{"compound": "interstitial boron at the commensurate interface between tetragonal-phase WSi2(110) and silicon-terminated 3C-SiC(111)", "system": "preferred interstitial site, one solute in every 0.71 nm², 4:9 surface cells coincident, 0.2° twist, SiC lattice strained by -1.7% and -2.5%", "method": "DFT-r2SCAN", "remark": "not checked against measurements; an idealized interface, with no sites tried inside the SiC", "segregation energy relative to an interstitial site in bulk WSi2 (negative = favourable) [eV]": -2.25}